First-principles data

At the SevenNet-0 (machine-learned potential) level, bismuth at the vanadium position (next to 6 Se) in ordered MoVS1.5Se2.5 (P3m1) (site fraction 1/6) (remark: doubtful: it includes the strain energy of another functional's geometry) shows a substitution energy of 2.93 eV.
According to DFT-PBEsol, FePt2Pd2Ni3 (P2/m) has a mean density of states in a window of roughly ±0.4 eV centred on EF of 1.231 states/eV per atom, a spin polarization around the Fermi energy of -49.59 %, a Hill shear modulus of 96.54 GPa, an isotropic Young's modulus in the Voigt–Reuss–Hill (VRH) scheme of 253.7 GPa, a max. atomic spin moment ms of 3.077 μB and a ν_VRH of 0.314.
At the MACE-MPA-0 (machine-learned potential) level, FePt2 (I4/mmm) shows a volume per atom of 14.6 Å3/atom.
According to PBEsol+D3, KAg3Te2 (C2/m) (remark: doubtful: it includes the strain energy of another functional's geometry) has a ΔEf of -0.29 eV atom⁻¹.
At the WC level, the (001) surface of CdAs2 (P41212) (15.4 Å film) (remark: doubtful: it includes the strain energy of another functional's geometry) shows a surface energy σ of 0.32 J/m2.
At the DFT-PBEsol level, zinc at the cobalt position in Co2P2O7 (C2/m) (site fraction 1/6) shows a total magnetization of the cell of 15 μB and a max. atomic spin moment ms of 2.576 μB.
At the DFT (LDA) level, a film, in (001) orientation, of NiPt (thickness ≈ 8 Å) shows a workfunction of 5.74 eV.
According to DFT (r2SCAN), neutral antisite aluminum on the copper sublattice (site 4 of 4) in ordered CuGa0.75Al0.25Se2 (P1) (32-atom supercell, elemental reference states) (remark: doubtful: it includes the strain energy of another functional's geometry) has a formation energy E_f of 2.01 eV.
At the r2SCAN+SOC level, SrRh2As2 (P2_1/c) shows a theoretical band gap of 0.00 eV.
According to r2SCAN+D3(BJ), a free-standing 2D crystal of Bi3Sb3S2Te7 (P1) (2 ML) has an average electron effective mass of 0.21 mₑ.
At the DFT (r2SCAN) level, the neutral oxygen vacancy (site 2 of 3) in Pb2HfNbO6 (I4mm) (30-atom supercell, elemental reference states) shows a formation energy E_f of 5.03 eV.
According to TM, Ag3In (Pmmn) (remark: doubtful: it includes the strain energy of another functional's geometry) has a ΔEf of -0.08 eV atom⁻¹.
According to DFT (r2SCAN), ordered Hf1.5Ti0.5Pt9In (I4mm) has a crystallographic density Dx of 18.76 g/cc, a ⟨dNN⟩ of 2.776 Å, an a of 5.652 Å, a c lattice constant of 23.96 Å, an average nearest-neighbor distance around Ti (CN = 12) of 2.789 Å and an average nearest-neighbor distance around Hf (CN = 12) of 2.814 Å.
According to DFT-PBEsol, a (11-20)-oriented surface of TiVN (P3m1) (d_slab = 8.7 Å) has a surface energy σ of 3.04 J/m2.
According to DFT (r2SCAN), manganese at the titanium position in Ti2Pt3Ni3 (Pmmm) (site fraction 1/8) has a substitution energy of 0.95 eV.
At the DFT (r2SCAN) level, CuIn2Sb2 (P2_1/c) shows a minimum interatomic distance of 2.638 Å.
According to hybrid DFT (HSE06), a free-standing 2D crystal of MnCo2Se6 (C2/m) (2 ML) has a mean density of states in a window of roughly ±0.2 eV centred on EF of 0.278 states/eV per atom, a spin polarization around the Fermi energy of 11.54 % and a max. atomic spin moment ms of 3.585 μB.
At the DFT (r2SCAN) level, germanium at the indium position in BaIn2Sb (P4mm) (site fraction 1/16) shows an a of 4.592 Å, a c lattice constant of 6.398 Å, a doped-site bond distance d_avg, averaged over the 6 nearest neighbours of 3.108 Å and a per-atom volume change ΔV/V0 of -0.787 %.
According to r2SCAN+rVV10, neutral antisite zirconium on the iron sublattice in ordered Zr0.25Ti0.75Fe (P4/mmm) (cell size N_atoms = 32) (remark: doubtful) has a mean density of states in a window of roughly ±0.4 eV centred on EF of 0.488 states/eV per atom.
At the r2SCAN+SOC level, a neutral Sb-on-Se antisite in AgCu2SbSe4 (I-42m) (32-atom cell, from the pure elements) (remark: doubtful: it includes the strain energy of another functional's geometry) shows a formation energy E_f of 0.90 eV.
At the hybrid DFT (HSE06) level, sulfur at the selenium position in KAgCdSe2 (P-1) (site fraction 1/12) shows a theoretical width of the largest electronic gap close to EF of 2.430 eV and a theoretical HOMO-LUMO gap of 2.430 eV.
At the EAM (force field) level, MgPt4NiPd3 (Fmm2) shows a bulk modulus B of 198 GPa.
According to DFT (r2SCAN), a film, in (001) orientation, of Ca2PtAs2 (~10 Å thick, indexed on the ordered crystal's axes) has a workfunction of 4.30 eV.
According to N12, a film, in (001) orientation, of MoRu6 (roughly 12 Å in thickness, a {210} face of the cubic parent, outermost ruthenium substituted with cobalt) has a magnetic moment of 0.16 μB per atom.